Computed values

| Formula | Functional | Remark | Result |
|---|---|---|---|
| 1L h-BN in contact with PtTe | r2SCAN+rVV10 with HSE06 band edges | - | n-SBH 3.525 eV; p-SBH 2.096 eV |
| a-Ti0.6Zn0.4O1.6/SiGe interface | r2SCAN | a learned potential made the glass; this method failed its lab check | insulator mass density ρ 4.059 g/cm^3; insulator's high-frequency relative permittivity ε_∞ 4.436 |